Simulation summary

crystal	space group	case	method	isotropic part of the ¹⁷O hyperfine tensor [MHz]	¹⁷O dipolar hyperfine coupling T (A∥ = a_iso + 2T) [MHz]	C_Q(¹⁷O) [MHz]	net unpaired spin inside the atomic Voronoi polyhedron [electrons]
monoclinic hafnium(IV) oxide	P2₁/c	Tc incorporated on the Hf sublattice, charge -2, spin 1/2, about C1 symmetry, nucleus: O with 3 Hf at 2.10 to 2.19 Å and 1 Tc at 2.33 Å, 2.33 Å from the atom with the most spin	DD-PBE0 on HSE06 geometries	-8.56	-1.66	-1.05	0.010